Formula & Space group & Theory & Onset of strong absorption (10 per μm) [eV] & Reflectance at 589 nm [%] & Refractive index at 589 nm & Extinction coefficient at 589 nm & Refractive index at 193 nm & Extinction coefficient at 193 nm \\
\hline
In3Al2P3Sb2 & Imm2 & TM & 2.145 & 37.22 & 4.082 & 0.425 & 1.053 & 2.338 \\